{"compound": "TaNbO₅", "space_group": "P2/m", "method": "DFT-r2SCAN", "remark": "doubtful", "mean electron mass [electron masses]": 1.59}